First-principles data

Within r2SCAN+rVV10, IrCrTe4 [C2/m, No. 12] is found to have a magnitude of e²qQ/h at the Ir site of 95.1 MHz and a highest pure quadrupole resonance frequency of iridium of 47.7 MHz.
A niobium-on-tungsten substitution in calcium magnesium tungstate [P2_1/c, No. 14] (growth conditions most conducive to defect formation) was studied in r2SCAN with HSE06 band edges, where its formation energy with the Fermi level at midgap equals 0.43 eV.